First-principles data

| formula | system | method | remark | result |
|---|---|---|---|---|
| gaseous TeO(OH) | name: hydroxooxotellurium | ωB97M-V without VV10//ωB97X-D3(BJ) | not checked against measurements | mean static electronic polarizability 6.69 Å³ |
| amorphous SiO2 surface bearing 4.1 OH groups per nm² | reaction Ru(cymene)(chd) → Ru(cymene)* + chd (with further changes of bonds; Ru(cymene)(chd) = (1,3-cyclohexadiene)(p-cymene)ruthenium), 1.45 nm² cell, gas at 10 Pa | transition-state theory on optB88-vdW//r²SCAN+rVV10 | r2SCAN+rVV10 missed its lab check on sticking probabilities; a lower path may exist; one patch of a glass that a learned potential made; other bonds change too; the adsorbed product is no minimum; the products lie above the transition state; the saddle may be that of another motion; the slab has a lower form; with estimated vibrations | log10 of the net rate per site in s⁻¹, ignoring competing reactions (150 °C) -8.5; log10 of the net rate per site in s⁻¹, ignoring competing reactions (250 °C) -5.2; log10 of the net rate per site in s⁻¹, ignoring competing reactions (350 °C) -4.6; log10 of the net rate per site in s⁻¹, ignoring competing reactions (450 °C) -4.3 |
| gaseous Mo(PF3)2⁺ | sextet, cation of: bis(trifluorophosphine)molybdenum | PBE0-D3(BJ)//ωB97X-D3(BJ) | a ground state's spin is unsure | electronic energy of the quartet relative to the sextet 0.14 eV |
| amorphous Al2O3 with 7.2 OH per nm² | reaction Mo(CO)6 → Mo(CO)5* + CO at a full inhibitor layer of trichloro(propyl)silane (bound by Si(nPr)Cl3 + H* → SiC3H7Cl2* + HCl; 2.7 per nm²), less one molecule per cell,, 1.11 nm² cell | HSE06-D3(BJ)//r²SCAN+rVV10 | not checked against measurements; one patch of a glass that a learned potential made; the separated products may be too high; the slab has a lower form | reaction energy (from the separated reactants to the separated products) 0.31 eV |